First-principles data

## AlNi3 (space group Pm-3m, no. 221), N bound to the Ni vacancy, N at a site neighboring 5 Ni
r2SCAN meta-GGA results
remark: run without spin, though r2SCAN would give the crystal moments
shortest N-Ni interatomic distance: 1.81 Å
N offset from the closest perfect-lattice Ni position (a vacancy): 1.71 Å